First-principles data

Compound  Space group  Case  Functional  Density of states within about 0.2 eV of the Fermi level [states/eV per atom]
hexagonal BaAu2  P6/mmm  at the lattice parameters of BaGe2  PBEsol+SOC  0.492